Computed values

1. (0001) facet of hexagonal wurtzite ZnO hydroxylated to 5.6 bridging OH sites per nm², band of the O-H stretch of OH bonded to three Zn (one mode per cell) at the reacting site after the step O-H* + SiMe3(NMe2) → O-SiMe3* + HNMe2, cell area 1.1 nm²: PBEsol (remark: not checked against measurements; the slab has an unscreened polarization field; the product may have lower forms) infrared intensity I⊥ (per cell, field perpendicular to the surface plane) 21 km/mol
2. fluorinated rutile SnO2(110), with 9.3 F per nm², reaction Sn(OCH3)* + 3 F* → Sn vacancy + SnF3(OCH3)(g) at a top Sn atom (originally bonded to 5 O and 1 F), 1.29 nm² cell: r²SCAN+rVV10 (remark: not checked against measurements; a state may be metastable; sensitive to the slab's thickness) energy cost of releasing the etch product from the surface into the gas phase 5.96 eV
3. gas-phase oxidative addition of H2O to IrCl(CO)2 to form IrH(OH)Cl(CO)2: ωB97X-D3(BJ) r(O···H) in the product (cleaved bond) 2.93 Å, residual O···H Mayer bond order in the product after cleavage of that bond 0.04, Ir–O internuclear separation for the product's new bond 1.94 Å, product Mayer bond order for the newly created Ir–O bond 0.90, Ir–H internuclear separation for the product's new bond 1.54 Å, product Mayer bond order for the newly created Ir–H bond 0.90
4. a single Mo adatom on Ru(0001) with Ti in a quarter of its top layer: PBEsol (remark: the same calculation in r2SCAN+rVV10 missed its lab check on metal adatoms; the added element's arrangement is assumed) energy of adsorption from the free atom (negative for stable adsorption) -6.577 eV
5. t-BaTiO3(001) (space group P4mm) between Ir-terminated IrAl(001) electrodes in short circuit, abrupt interfaces, CsCl-type IrAl strained to match a single-domain, TiO2-terminated film of 17 cation planes, numbered from the film face carrying negative bound charge: r²SCAN+rVV10 (remark: not checked against measurements; the electrode is strained by up to 6.2%) local cation–anion polar displacement normal to the interface at cation plane 13 0.11 Å, local cation–anion polar displacement normal to the interface at cation plane 14 0.08 Å, local cation–anion polar displacement normal to the interface at cation plane 15 0.09 Å, local cation–anion polar displacement normal to the interface at cation plane 16 0.06 Å, local cation–anion polar displacement normal to the interface at cation plane 17 0.12 Å
6. an isolated pair of neutral Br and W atoms, lowest electronic state found, head-on collision, by centre-of-mass energy: scalar-relativistic CCSD(T) (remark: not checked against measurements) distance of closest approach at 300 eV 0.920 Å, distance of closest approach at 1000 eV 0.679 Å
7. gaseous HfCl(OH)⁺, doublet, cation of: chloro(hydroxo)hafnium: ωB97X-D3(BJ) Hf–Cl separation 2.253 Å, Hf–O separation 1.839 Å, ∠Cl–Hf–O 112 deg
8. the reaction CH3CHC* → CH2CHC* + H* on Si-terminated HfSi(210) (axes b < c < a): r²SCAN+rVV10//rev-vdW-DF2 (remark: not checked against measurements) ΔE_rxn (species adsorbed separately) 0.11 eV
9. YNi2Al3 (P6/mmm), r2SCAN-relaxed structure: HSE06 average Fermi velocity 6.86 ×10⁵ m/s
10. water-solvated [TaCl(OH)4(H2O)] complex, S = 0 state in an octahedral environment: ωB97M-V/SMD//B3LYP-D4 with no outer waters Ta-Cl bond order (Wiberg) 0.56, minimum Ta–OH Wiberg bond order 0.89, highest WBI among the Ta–OH bonds 0.99, Ta–OH2 Wiberg bond index 0.29
11. slab of Si(100)-(2×1) with each dimer atom capped by one H and 6.8 caps per nm² subsequently exchanged for Br, recoil ejection of Br from the surface, outward normal impulse on an outermost bromine atom bound to 1 surface silicon atom, 1.18 nm² simulation cell at 0 K: RPBE on r²SCAN geometries (remark: the same calculation in r2SCAN missed its lab check on differences between elements' cohesive energies) unrelaxed removal energy of neutral Br (all atoms fixed) 3.10 eV
12. clean molybdenum (110) surface, reaction [C4H9S]* + Ru(tmm)(CO)3 → [C4H9S]Ru(tmm)(CO)2* + CO (Ru(tmm)(CO)3 = tricarbonyl(trimethylenemethane)ruthenium) at a full inhibitor layer of butanethiol (bound by BuSH → C4H9S* + ½ H2; 5.9 per nm²), less one molecule per cell,, 1.54 nm² supercell: r²SCAN+rVV10 (remark: not checked against measurements; from a constrained structure, not a true saddle; the top may be a constrained point on the way into the layer) transition-state energy relative to the separated reactants 1.58 eV
13. gaseous PtCl4, name: platinum tetrachloride: ωB97X-D3(BJ) Hirshfeld charge of the platinum atom 0.49 e, Hirshfeld atomic charge of each Cl -0.12 e, Pt Hirshfeld spin population 0.92, Hirshfeld spin density on each chlorine atom 0.27
14. OH-terminated amorphous Al2O3 (7.2 OH nm⁻²), inhibitor layer of butanoic acid (bound by nPrCOOH + OH* → C4H7O2* + H2O), 1.11 nm² supercell: rev-vdW-DF2//r²SCAN+rVV10 (remark: r2SCAN+rVV10 missed its lab check on layers' densities and losses; one patch of a glass that a learned potential made; the slab has a lower form) differential reaction energy per molecule between coverages of 0 and 0.9 nm⁻² -0.73 eV, differential reaction energy per molecule between coverages of 0.9 and 1.8 nm⁻² -0.82 eV, differential reaction energy per molecule between coverages of 1.8 and 2.7 nm⁻² -0.56 eV, differential reaction energy per molecule between coverages of 2.7 and 3.6 nm⁻² -0.32 eV, differential reaction energy per molecule between coverages of 3.6 and 4.5 nm⁻² -0.01 eV, differential reaction energy per molecule between coverages of 4.5 and 5.4 nm⁻² 0.64 eV
15. V_O containing one H in a-InGaZnO4, charge 0, H coordinated to Ga at 1.57 Å, nearest-neighbour O of H at 2.46 Å: r2SCAN (remark: a learned potential made the glass) net Bader charge of H -0.44 e
16. SiC (P63mc), He interstitial at a 3SSF(5,3) on (0001), charge state 0 in 4H, measured from its energetically preferred site in the bulk crystal, Zhdanov numbers listed towards the Si-terminated face: PBEsol on rescaled r²SCAN geometries (VASP) (remark: not checked against measurements) relative energy of the site coordinated by 4 Si, 0.3 Å from the fault centre towards the anion-terminated face 0.540 eV, site energy at 2.4 Å from the fault center toward the cation face, next to 3 Si and 3 C -0.005 eV
17. freestanding (100)-oriented antipolar Pbca ZrO2 thin film with a thickness of 12 cation layers, Miller indices referred to a 10.1 × 5.3 × 5.1 Å cell, clean surface: one-shot HSE06 on r²SCAN+rVV10 orbitals and geometries (remark: not checked against measurements) surface energy γ (mean of both faces) 1.75 J/m2, energy difference E − Em (m: bulk monoclinic P21/c phase) 298.4 meV per cation, energy of the uncleaved crystal above the bulk monoclinic phase (space group P21/c) 54.5 meV per cation
18. gaseous YCl2I, name: dichloroiodoyttrium: PBE0-D3(BJ)//ωB97X-D3(BJ) (remark: not checked against measurements; probably a little low, as the bonds to iodine come out too short) VEA 1.53 eV, E(neutral) − E(anion) at the anion's equilibrium geometry 1.77 eV
19. polar orthorhombic (Pca21) Hf0.5Zr0.5O2 with Ti on 6.25% of the cation sites, (001) film at -3% biaxial strain, one quasi-random Hf15Zr15Ti2O64 cell, uniform polarization reversal through the tetragonal structure: r2SCAN (remark: the same calculation in r2SCAN+rVV10 missed its lab check; real films switch at far lower fields) intrinsic coercive field from max. dE/dP along the path, forward switching 16.4 MV/cm, homogeneous-switching coercive field from the path's steepest slope, backward 16.3 MV/cm
20. GaN(1-100) with an overlayer of Si3N4, Ga atom (bonded to 1 H at 1.54 Å and 3 N at 1.97 to 2.00 Å; 0.7 Å into the GaN from the interface) in a stack: r²SCAN ΔSCF on HSE06 geometries (remark: atoms' shifts narrowly missed their lab check; one small model of the interface) EB − ⟨EB⟩ for Ga 2p (average taken inside the GaN) -0.21 eV
21. Ta (Im-3m), under uniaxial tension along [100], all other stress components relaxed: r2SCAN ΔV/V0 at 1% tensile strain 0.2 %, ΔV/V0 at 2.5% tensile strain 0.6 %, ΔV/V0 at 5% tensile strain 1.3 %, ΔV/V0 at 7.5% tensile strain 2.0 %, ΔV/V0 at 10% tensile strain 2.7 %, ΔV/V0 at 12.5% tensile strain 3.3 %
22. •Si≡Si3 defect near the Si2N2O/Si(001) interface, 1.0 Å into the Si from interface 2, total charge 0, reaction: Si• + H2 → Si-H + H: r²SCAN+rVV10 (remark: one path at one site in one model; the released atom ends up bonded, not free; an end point may not be fully relaxed; the same calculation in HSE06 missed its lab check) energy of the reaction-path starting point relative to the neutral dangling bond and H2 at infinite separation 0.49 eV, TS energy referenced to the separated reactants, neutral dangling bond and gas-phase H2 1.28 eV, asymptotic reaction energy (separated reactants to separated products) 1.33 eV
23. monoclinic HfO2, bromine-for-oxygen substitution, 3-fold Hf-coordinated O site, mean distance 2.08 Å, total magnetic moment 1 μB for q = 0 and 0 μB for q = -1: r2SCAN (remark: one charge would lose its carrier to a band; from an extrapolated curve; such values missed their lab check) relaxation energy in charge state -1, from the equilibrium geometry of charge state 0 0.40 eV, electron–phonon coupling strength (Huang–Rhys factor) in charge state -1, from the geometry of charge state 0 8.5
24. MgO (Fm-3m), (111)[-1-12] shear loading, all other σij = 0: PBEsol (remark: not checked against measurements; in r2SCAN an instability sets in before the peak) critical engineering shear strain at the stress peak 28 %
25. the gas-phase ion-pair formation e⁻ + GeF(NH2)3 → Ge(NH2)3⁺ + F⁻ + e⁻: PBE0-D3(BJ)//ωB97X-D3(BJ) (remark: not checked against measurements) Eth (thermochemical, 0 K) 8.28 eV
26. the gas-phase dissociative ionization e⁻ + GaH2(AsH3) → GaH(AsH3)⁺ + H + 2 e⁻: PBE0-D3(BJ)//ωB97X-D3(BJ) (remark: not checked against measurements) Eth (thermochemical, 0 K) 9.15 eV
27. gas-phase dissociative ionization e⁻ + GaMe3(C2H4) → GaMe2(C2H4)⁺ + CH3 + 2 e⁻: B2GP-PLYP-D3(BJ)//ωB97X-D3(BJ) (remark: not checked against measurements) Eth (thermochemical, 0 K) 8.54 eV
28. gas-phase reaction SiMe2(OMe)2 + HF → SiMeF(OMe)2 + CH4: ωB97M-V//PBE0-D3(BJ) enthalpy of reaction at 298 K -156.3 kJ mol⁻¹, ΔG_rxn at 298 K and 1 bar -157 kJ mol⁻¹, ΔG_rxn at 500 K and 1 bar -156 kJ mol⁻¹, ΔG_rxn at 700 K and 1 bar -155 kJ mol⁻¹
29. gas-phase dissociative ionization e⁻ + SiMe2(NCO) → SiMe2 + NCO⁺ + 2 e⁻: B2GP-PLYP-D3(BJ)//ωB97X-D3(BJ) (remark: not checked against measurements) Eth (thermochemical, 0 K) 15.97 eV
30. β-Si3N4(0001) surface terminated with 6.0 NH2 and 6.0 NH per nm², band of the antisymmetric deformation of CH3 bonded to Si (6 modes per cell) at the reacting site after the step N-H* + SiMe3Cl → N-SiMe3* + HCl, cell area 1.5 nm²: PBEsol (remark: not checked against measurements; the product may have lower forms; rough, from few k-points) in-plane IR intensity per cell (x + y) 13 km/mol
31. Be–I pair (neutral atoms, isolated), lab energies for I on stationary Be, classical scattering off the repulsive wall of the lowest electronic state found: scalar-relativistic r²SCAN (remark: not checked against measurements) nuclear stopping cross section per target atom at a projectile energy of 1508 eV 506 eV Å², nuclear stopping cross section per target atom at a projectile energy of 4524 eV 801 eV Å², nuclear stopping cross section per target atom at a projectile energy of 15081 eV 1170 eV Å²
32. gas-phase abstraction from ZnCl2 by CH3 to form ZnCl and CH3Cl: PW6B95-D3(BJ)//ωB97X-D3(BJ) ΔH_rxn at 298 K 66.3 kJ mol⁻¹